Calculated properties

When Ba$_3$SrO$_4$ in No. 221 is calculated with MACE-MPA-0 (machine-learned potential) (remark: doubtful: the cell and its end members may not have kept one structure), the energy of mixing from BaO and SrO in the Fm-3m structure is 34.47 meV/atom.